According to r2SCAN, Li4MgN2 (I41/amd) has an E_form of -0.51 eV atom⁻¹.

At the r2SCAN level, Cs2LiGaAs2 (Pmm2) shows an E_form of -0.61 eV atom⁻¹.

According to r2SCAN, Tl3BiAs2 (R3m) has an E_form of 0.03 eV atom⁻¹.

According to r²SCAN+D4, CdBrF (#166) has an E_form of -1.77 eV atom⁻¹.

According to r²SCAN+rVV10, Na₂TlBS₃ (#8) has an E_form of -0.82 eV atom⁻¹.

According to r2SCAN, NbP (#109) has an E_form of -1.11 eV atom⁻¹.

According to r2SCAN, CsIr₂In₉ (#191) has an E_form of -0.32 eV atom⁻¹.

At the r2SCAN level, Sr₃Ir₄In₄ (#217) shows an E_form of -0.45 eV atom⁻¹.

At the r²SCAN+rVV10 level, Ba₂HfTe₂Se₂ (#62) shows an E_form of -1.76 eV atom⁻¹.

According to r²SCAN+D4, SbOF (P212121) has an E_form of -1.90 eV atom⁻¹.

According to r2SCAN, RhSi₂P₂ (#15) has an E_form of -0.36 eV atom⁻¹.

At the r²SCAN+rVV10 level, K₂BrClF₂ (#63) shows an E_form of -1.97 eV atom⁻¹.

According to PBEsol, LaCdGa (#186) has an E_form of -0.54 eV atom⁻¹.

According to r²SCANh, BaCaO₂ (#166) has an E_form of -2.89 eV atom⁻¹.

At the r²SCAN+rVV10 level, ThTe₅ (#124) shows an E_form of -0.57 eV atom⁻¹.

According to r2SCAN, Ba₈Pt₃As (#164) has an E_form of -0.78 eV atom⁻¹.